Computed values

trigonal Sn₂GeSi (No. 156) | PET-OMAD-S (machine-learned potential) | bulk modulus B_0: 53 GPa
rhombohedral Pb₂SSe (No. 166) | PBEsol | bulk modulus B_0: 57 GPa
Nb (Im-3m) | revPBE | bulk modulus B_0: 163 GPa; vs experimental value: bulk modulus 171.62 GPa (298 K)
MgCd2HgSe4 (Amm2) | PBE | bulk modulus B_0: 44 GPa